Simulation summary

DFT (PBEsol) predicts that ordered SrSe0.25S0.75 (Pm-3m) (remark: doubtful: it includes the strain energy of another functional's geometry) has a ΔE_mix vs. Fm-3m SrSe and Fm-3m SrS of 11.03 meV/atom.